Simulation summary

Formula  Space group  Case  Functional  Result
orthorhombic Ba4PtTi2O10 (barium platinum titanium oxide)  #64  (100) face, terminated by a half-occupied layer of O, with 2 O and Ba4PtTi2O4 beneath  r2SCAN meta-GGA  perpendicular relaxation of the outermost oxygen atoms away from the slab's central plane -0.35 Å
hexagonal intermetallic YSc2Mg6 (11-20) surface  #191  terminated by Mg (out of 3 Mg), with 2 Mg (out of 3 Mg) and YSc2 beneath  r2SCAN meta-GGA  perpendicular relaxation of the outermost magnesium atoms away from the slab's central plane -0.10 Å
monoclinic SnO(SO4)  #15  (110) face, O-terminated, with OS beneath  r2SCAN meta-GGA  perpendicular relaxation of the outermost oxygen atoms away from the slab's central plane -0.01 Å
monoclinic intermetallic CaCu (001) surface  #11  Ca-terminated, with Cu beneath  r2SCAN meta-GGA  perpendicular relaxation of the outermost calcium atoms away from the slab's central plane -0.16 Å
rhombohedral SrCaO2 (strontium calcium oxide)  #166  (10-17) face, terminated by a half-occupied layer of Sr, with O beneath  r2SCAN meta-GGA  perpendicular relaxation of the outermost strontium atoms away from the slab's central plane 0.02 Å
monoclinic strontium pyroborate (Sr2B2O5)  #14  (100) face, O-terminated, with Sr and O beneath  r2SCAN meta-GGA  perpendicular relaxation of the outermost oxygen atoms away from the slab's central plane -0.32 Å
hexagonal InAlO3 (indium aluminum oxide)  #194  (10-10) face, AlO2-terminated, with In2O2 beneath  r2SCAN meta-GGA  perpendicular relaxation of the outermost aluminum atoms away from the slab's central plane -0.33 Å; perpendicular relaxation of the outermost oxygen atoms away from the slab's central plane 0.10 Å
inverse spinel zinc orthostannate (101) surface  #74  terminated by a half-occupied layer of Zn, with Zn and 4 O beneath  r2SCAN meta-GGA  perpendicular relaxation of the outermost zinc atoms away from the slab's central plane -0.26 Å
orthorhombic selenium monosulfide (SeS)  #70  (001) face, Se-terminated, with 2 S beneath  r²SCAN+rVV10  perpendicular relaxation of the outermost selenium atoms away from the slab's central plane 0.01 Å
Th3P4-type La3Se4 (100) surface  -  terminated by a half-occupied layer of La, with 2 Se beneath  r²SCAN+rVV10  perpendicular relaxation of the outermost lanthanum atoms away from the slab's central plane -0.29 Å
orthorhombic SrFe2OS2 (031) surface  #59  terminated by a half-occupied layer of O, with 2 S beneath  r2SCAN meta-GGA  perpendicular relaxation of the outermost oxygen atoms away from the slab's central plane -0.17 Å
hexagonal cadmium sulfide (CdS)  #186  (10-10) face, terminated by a half-occupied layer of Cd2S2, with CdS beneath  r²SCAN+rVV10  perpendicular relaxation of the outermost cadmium atoms away from the slab's central plane -0.59 Å; perpendicular relaxation of the outermost sulfur atoms away from the slab's central plane 0.17 Å
tetragonal NdMnGeH (102) surface  #129  MnH-terminated, with Ge beneath  r2SCAN meta-GGA  perpendicular relaxation of the outermost manganese atoms away from the slab's central plane -0.12 Å; perpendicular relaxation of the outermost hydrogen atoms away from the slab's central plane 0.10 Å
CoGe  Pnma  (101) surface, ending in Ge over Ge and 2 Co  r2SCAN meta-GGA  perpendicular relaxation of the outermost germanium atoms away from the slab's central plane -0.01 Å
tetragonal intermetallic MnCo4Ga5 (100) surface  #123  terminated by a half-occupied layer of Ga, with MnCo4 beneath  r2SCAN meta-GGA  perpendicular relaxation of the outermost gallium atoms away from the slab's central plane 0.02 Å
VSe  P63/mmc  (11-20) surface, ending in Se over V  r2SCAN meta-GGA  perpendicular relaxation of the outermost selenium atoms away from the slab's central plane 0.11 Å
HfAu2  I4/mmm  (101) surface, ending in Au over Hf  r2SCAN meta-GGA  perpendicular relaxation of the outermost gold atoms away from the slab's central plane -0.02 Å
hexagonal intermetallic BaSn3 (10-10) surface  #194  Ba-terminated, with Sn beneath  r2SCAN meta-GGA  perpendicular relaxation of the outermost barium atoms away from the slab's central plane -0.31 Å
tetragonal intermetallic Ba15SrCa4 (001) surface  #123  terminated by a half-occupied layer of BaSr, with 2 Ba beneath  r2SCAN meta-GGA  perpendicular relaxation of the outermost barium atoms away from the slab's central plane -0.11 Å; perpendicular relaxation of the outermost strontium atoms away from the slab's central plane -0.35 Å
triclinic CrO(SeO4)  #2  (100) face, terminated by a half-occupied layer of O, with Se, O, a half-occupied layer of O and O beneath  r2SCAN meta-GGA  perpendicular relaxation of the outermost oxygen atoms away from the slab's central plane 0.01 Å
monoclinic Ba2PdAs2 (barium palladium arsenide)  #12  (100) face, Ba-terminated, with As beneath  r²SCAN+rVV10  perpendicular relaxation of the outermost barium atoms away from the slab's central plane -0.18 Å
trigonal Hf6CN2 (10-11) surface  #162  Hf-terminated, with N, Hf, Hf and C beneath  r2SCAN meta-GGA  perpendicular relaxation of the outermost hafnium atoms away from the slab's central plane -0.19 Å
tetragonal intermetallic CaRh2Sn2 (100) surface  #129  CaRh2Sn2-terminated, with CaRh2Sn2 beneath  r2SCAN meta-GGA  perpendicular relaxation of the outermost calcium atoms away from the slab's central plane -0.35 Å
monoclinic sodium hexafluorogallate (Na3GaF6)  #14  (10-1) face, F-terminated, with F beneath  r2SCAN meta-GGA  perpendicular relaxation of the outermost fluorine atoms away from the slab's central plane -0.21 Å